Simulation summary

| Crystal | Space group | Theory | Minimum distance from Te to its nearest neighbors [Å] | Longest Te bond length in the first coordination shell [Å] |
|---|---|---|---|---|
| Mg2CdZnTe4 | Cm | DFT-r2SCAN | 2.672 | 2.837 |
| Cd2HgSeTe2 | Cm | DFT-HSE06 | 2.822 | 2.846 |
| PbCdSn2Te4 | P2/m | DFT-r2SCAN | 3.110 | 3.229 |
| α-As2Te3 | C2/m | HSE06+D3 | 2.624 | 3.277 |
| HfSe2Te2Ti | Pm | r2SCAN+D3(BJ) | 2.794 | 2.876 |
| SSc4Se3Te2 | C2 | DFT-r2SCAN | 2.896 | 2.928 |